DFT results

| Crystal | Space group | Method | Shear modulus (Hill average) [GPa] | Young's modulus (Hill average) [GPa] | Poisson's ratio (Hill average) | Longitudinal speed of sound in a polycrystal [km/s] | Transverse speed of sound in a polycrystal [km/s] | Elastic Debye temperature [K] |
|---|---|---|---|---|---|---|---|---|
| Nb<sub>3</sub>Mo<sub>3</sub>AgAl | #25 | PET-OMat-S (machine-learned potential) | 52.39 | 142.4 | 0.359 | 5.253 | 2.461 | 321.9 |